Calculated properties

F occupying the oxygen site in a-InGaZnO₄, mean over 3 sites with 2 In + 1 Ga around the defect's anion; hybrid DFT (HSE06) (remark: a learned potential made the glass; not checked against measurements; a lower hop is often missed; one hop doesn't show how mobile it is; the sites that gave a value needn't be typical); lowest single-jump migration energy of F (charge +1): 1.90 eV
V_O+H complex in a-InSnO with In:Sn = 1:1, mean over sites; HSE06 (relaxed in HSE06) (remark: a learned potential made the glass; not checked against measurements); lowest Eb, metal-bound H → OH, single hop, charge +1: 0.82 eV